DFT results

compound & space group & system & functional & formation energy [eV/atom] \\
\hline
monoclinic ordered W₀.₇₅Mo₀.₂₅S₁.₅Se₀.₅ & Cm & freestanding sheet, 1-layer-thick film & PBE+D3(BJ) & -0.78 \\
orthorhombic Zn₂NCl & Pna2₁ & - & MACE-MPA-0+D3(BJ) (machine-learned potential) & -0.56 \\
monoclinic HfSeS & C2/m & - & PET-MAD-S 1.6+D3(BJ) (machine-learned potential) & -1.72 \\
rhombohedral KPd₂O₃ & R3̄m & - & MACE-MPA-0 (machine-learned potential) & -0.92 \\
rhombohedral Hf₄NbN₅ & R3̄m & - & PBEsol & -1.81 \\
PtFeCoNi5 & Immm & - & PET-OMat-S (machine-learned potential) & -0.06 \\
InGa₂Te₃ & - & freestanding sheet & PET-OMat-S+D3(BJ) (machine-learned potential) & -0.23 \\
monoclinic ordered In₀.₆₂₅Al₀.₃₇₅P₀.₃₇₅Sb₀.₆₂₅ & Pm & - & PBEsol & -0.12 \\